Simulation summary

At the GGA-PBEsol level, dhcp Al (pressurized to 1.5 GPa) shows a calculated energy band gap of 0.0 eV. Experiment gives Al (phase not stated) at ambient pressure a band gap of 0 eV (a metal, no gap). At the PBE+D3(BJ) level, Si2CGe (P-4m2) (ε_biax = +1% in the (001) plane) (remark: without LO-TO splitting) shows a highest phonon wavenumber at q = 0 (without LO–TO splitting) of 612 cm⁻¹.